Computed values

orthorhombic NiCs5As2 (Cmcm); hybrid DFT (HSE06); largest absolute integrated magnetization in any Ni atomic sphere: 0.93 μ_B
orthorhombic IrRu4Co (Amm2), 193Ir Mössbauer parameters; DFT (r2SCAN); Ir isomer shift relative to Ir metal: 1.04 mm/s